[PBEsol] ZnCdSb2O7 in Imma: formation energy = -1.36 eV/atom
[PBE+U] titanium orthosilicate (TiSiO₄) in #216, keeping the SnSiO₄ lattice: Poisson's ratio (Hill average) = 0.325, longitudinal speed of sound in a polycrystal = 8.380 km/s, transverse speed of sound in a polycrystal = 4.268 km/s, elastic Debye temperature = 502.3 K
[PBEsol] FeMnPtNi in #47 (remark: not the ground state): formation energy = -0.09 eV/atom
[GLLB-SC] SnSi₂O₆ in #21 (remark: doubtful): hole mass (harmonic mean over directions) = 2.314 m_e